When an O atom (neighbours In at 2.11 Å (which has 6 O), In at 2.16 Å (6 O), In at 2.17 Å (6 O), In at 2.21 Å (6 O)) in low-density a-InGaZnO4 (ρ = 5.53 g/cm³) (no defects, quench #6) is calculated with r2SCAN ΔSCF (remark: not checked against measurements; a learned potential made the glass), the O 1s core-level binding energy shift relative to the O average in the defect-free film is -0.15 eV.